Calculated properties

crystal	symmetry	system	functional	remark	result
clean Si(111)-(2×2) adatom–rest-atom surface	-	surface Si atom (bonded to 5 Si; 2.3 Å below the adsorbate-free surface's top heavy atom) beside reacted AlMe3 (split into C2H6Al (on Si) and CH3 (on Si)), coverage 0.65 per nm²	r²SCAN ΔSCF on r²SCAN+rVV10 geometries	its lab check passed, but had no case like this; the real surface's full reconstruction is left out; other products may be lower	Si 2p3/2 core ionization energy (relative to the vacuum level of the surface with no adsorbate, calibrated using one experimental peak) 104.05 eV; Si 2p3/2 CLS relative to the substrate component -0.02 eV; initial-state contribution to the substrate-referenced silicon 2p3/2 binding-energy shift 0.04 eV; relaxation contribution to the Si 2p3/2 chemical shift with respect to the substrate peak -0.06 eV
CHOH on acac-precovered Ru(10-15) (1.8 acac/nm²)	-	1.69 nm² cell, acac: acetylacetonate	r²SCAN+rVV10//rev-vdW-DF2	the same calculation in rev-vdW-DF2 missed its lab check on clean surfaces	formation energy taking CH4(g), H2O(g) and H2(g) as reference states 0.82 eV
H2 adsorbed on Ni/Si-terminated NiSi(111) precovered with 1.9 (EtCp) per nm²	-	1.54 nm² cell	optB88-vdW//rev-vdW-DF2	the same calculation in rev-vdW-DF2 missed its lab check on clean surfaces; the clean surface's cell may differ in width	weakening of adsorption relative to the clean surface (positive if weaker) -0.03 eV
In-Ga-Zn oxide (amorphous, 2:1:2 metal atomic ratio)	-	O atom (of those within 4 Å) whose 1s level changes most at an O vacancy holding one H (charge -1; with two electrons trapped on metals)	HSE06 on r²SCAN geometries	such values missed their lab check; a learned potential made the glass; most sites may ionize in a larger cell; some sites aren't minima in HSE06; some sites include a lasting rearrangement of the glass; most sites are probably less stable than at charge +1	absolute value of C_Q(¹⁷O), averaged over the 3 sites with 1 In + 2 Zn coordination 3.67 MHz; absolute value of C_Q(¹⁷O), averaged over the 3 sites with 1 In + 3 Zn coordination 3.12 MHz
TiSi2(111) surface reaction Ti(CH3)Cl3* → Ti(CH2)Cl3* + H* (C54 structure, Si-terminated slab, 17.6 at./nm² of preadsorbed Ti)	-	1.36 nm² cell	RPBE//rev-vdW-DF2	the program warned about an electronic state; the clean surface was searched harder than the layer; the clean surface's value is doubtful	TS energy shift, covered minus clean surface, gas-referenced -4.53 eV
bare monoclinic HfO2(-111)	-	reaction ZnEt2 → ZnEt* + Et* (dissociative adsorption), 1.31 nm² cell	r²SCAN+rVV10	-	TS bond length of the new Zn-O bond 1.83 Å; TS bond length of the new C-Hf bond 2.32 Å; TS bond length of the scissile Zn-C bond 2.79 Å
bare W(110)	-	ordered monolayer of the carboxylic acid C19H38O2 (R-COOH → RCOO* + ½ H2, R = octadecyl)	BEEF-vdW on rev-vdW-DF2 geometries	not checked against measurements; a small difference, which magnifies errors; at one density or more, a carboxylate has bent over, and binds through its carbon too	differential reaction energy per molecule from 4.04 to 4.72 molecules/nm² (negative = favorable) -2.7 eV
Aurivillius-phase SrBi2Ta2O9	Cmc2_1	Pt_i	r²SCAN with HSE06 band edges	a lower state may be missing; the carriers may be the host's own; a charge may not be stable; a further charge may be stable	highest thermodynamically stable charge state 5 e
monoclinic ZrO2	-	Nb_Zr, charge -1, spin 1, about C1 symmetry, nucleus: Zr with 7 O at 2.07 to 2.26 Å, 3.43 Å from the atom with the most spin	HSE06	-	integrated spin magnetization in the atom's Voronoi volume 0.009 electrons; PAW-sphere s spin population of the atom 0.002 electrons; Nd↑ − Nd↓ in the atom's PAW sphere 0.006 electrons
isolated TiO2(100) slab of 6 cation planes built from the α-PbO2-like Pbcn phase	-	indexed on a 4.5 × 5.5 × 4.9 Å cell, with 1 HF taken up on each face per 27 Å² cell	r²SCAN+rVV10	not checked against measurements	γ_surf (mean of both faces, relative to the crystal and free HF at 0 K) 0.5 J/m²; mean HF uptake energy per molecule, relative to the adsorbate-free film (negative if downhill) -2.101 eV
α-cristobalite SiO2(101) with 4.9 single silanols per nm²	-	reaction O-Ni(acac)* + H2 → O-NiH* + Hacac (co-reactant's ligand exchange; following O-H* + Ni(acac)2 → O-Ni(acac)* + Hacac; the grafted Ni is bonded to one O and one OH of the surface), 1.63 nm² cell	r²SCAN+rVV10	-	qB(reacting Ni, TS) 1.17 e
clean AlAs(110) slab	-	reaction PH2C(CH3)3(g) → PHC(CH3)3* + H* (dissociative adsorption; PHC(CH3)3 goes to the Al atom and H to the As atom) at two bonded surface atoms (bare Al and bare As), 1.36 nm² cell	r²SCAN+rVV10	its k-points omit Γ, so the gap may be too wide	position of the slab's highest filled level on the vacuum scale prior to the reaction step -5.82 eV; slab ε_LUMO referenced to the vacuum level (before reaction) -3.97 eV